DFT results

trigonal Lu3SSb2 [#164] by PBEsol → formation energy from the elements -1.3 eV per atom
Ga4AlP2Bi3 [Cm] by r²SCAN → formation energy from the elements -0.2 eV per atom
rhombohedral Ag2Ga2SSe3 [#160] by MACE-MPA-0 (machine-learned potential) (remark: doubtful: it includes the strain energy of another functional's geometry) → formation energy from the elements -0.1 eV per atom
orthorhombic BaS3Sr2 [#71] by PET-OMat-S (machine-learned potential) → formation energy from the elements -1.9 eV per atom
tetragonal GeTe4Zn2 [#82] by WC (remark: doubtful: it includes the strain energy of another functional's geometry) → formation energy from the elements -0.2 eV per atom
tetragonal Mo2RhTi3 [#123] by rev-vdW-DF2 → formation energy from the elements -0.4 eV per atom
monoclinic Ge2S4Se4SiSn [#12] by rVV10 → formation energy from the elements -0.3 eV per atom
AgLaZnIn2 [I-4m2] by HSE06 (remark: doubtful: it includes the strain energy of another functional's geometry) → formation energy from the elements -0.4 eV per atom
orthorhombic Nb2Si6W [#21] by HSE06 → formation energy from the elements -0.5 eV per atom
orthorhombic Ag2S2Se2SiZn [#42] by BEEF-vdW → formation energy from the elements -0.4 eV per atom
tetragonal Pb5Se4Te [#139] by BEEF-vdW (remark: doubtful: it includes the strain energy of another functional's geometry) → formation energy from the elements -0.5 eV per atom
cubic NbPbRh [#216] by WC → formation energy from the elements -0.2 eV per atom
rhombohedral CaCl2Sr [#166] by HSE06 → formation energy from the elements -1.8 eV per atom
tetragonal Mg4P3Rb [#123] by r²SCAN+D4 (remark: doubtful: it includes the strain energy of another functional's geometry) → formation energy from the elements -0.8 eV per atom
tetragonal AgRbSe [#129] by PBEsol → formation energy from the elements -0.6 eV per atom
tetragonal Al2Se6Sr3 [#139] by LAK (remark: doubtful: it includes the strain energy of another functional's geometry) → formation energy from the elements -1.5 eV per atom
tetragonal HgKLiTe2 [#119] by PET-OMAD-S (machine-learned potential) → formation energy from the elements -0.7 eV per atom
Zr2GaSb3 [P-4m2] by SevenNet-0 (machine-learned potential) → formation energy from the elements -0.6 eV per atom
cubic GeRu2Ti [#225] by LDA → formation energy from the elements -0.7 eV per atom
tetragonal In2MgTe4 [#111] by LDA → formation energy from the elements -0.4 eV per atom
tetragonal CoHfP2Ru [#119] by MS1 → formation energy from the elements -0.7 eV per atom
monoclinic AgCa2CuLa2P4 [#8] by WC (remark: doubtful: it includes the strain energy of another functional's geometry) → formation energy from the elements -1.0 eV per atom
cubic AlCo2Cu [#225] by HSE06 (remark: doubtful) → formation energy from the elements -0.2 eV per atom
trigonal F6GaPbTl [#143] by HSE06 (remark: doubtful: it relaxed to a cell whose proportions differ from the given one's by over 8%) → formation energy from the elements -2.5 eV per atom
tetragonal Al2CuYZn [#107] by HSE06 → formation energy from the elements -0.5 eV per atom
tetragonal H2HfS [#107] by PBEsol → formation energy from the elements -0.9 eV per atom
Sc2AsPS8 [P1] by rVV10 → formation energy from the elements -1.0 eV per atom
trigonal IrRuSe6Sr [#149] by r²SCAN → formation energy from the elements -0.6 eV per atom
tetragonal FrHgNaS2 [#119] by TPSS → formation energy from the elements -0.8 eV per atom
Ag6P2O6SeS [R3] by r²SCAN → formation energy from the elements -0.4 eV per atom
rhombohedral Ba3OS4Si [#160] by r²SCAN → formation energy from the elements -2.2 eV per atom
tetragonal CdO2Zn [#141] by r²SCAN → formation energy from the elements -1.4 eV per atom